## Au2CuHf3In3 (I-4m2)
r2SCAN meta-GGA results
crystal density: 11.57 g/cm^3
energy relative to competing phases: 22 meV atom⁻¹
cohesive energy Ec: 4.52 eV atom⁻¹